compound	space group	theory	remark	intrinsic Seebeck coefficient at 600 K with DOS scattering [μV/K]	intrinsic Seebeck coefficient at 900 K with DOS scattering [μV/K]
InAgP2Se6	P-31c, No. 163	r²SCAN + spin-orbit coupling	The undoped crystal's own electrons and holes change the coefficient by 10 μV/K or more up to 10¹⁹ per cm³ at 900 K, and the second set's often at heavier doping and lower temperature too. Those values hang on the gap, and on giving electrons and holes the same relaxation time. r2SCAN usually makes a gap too narrow. HSE06 gives these bands a gap of 1.42 eV	-742	-478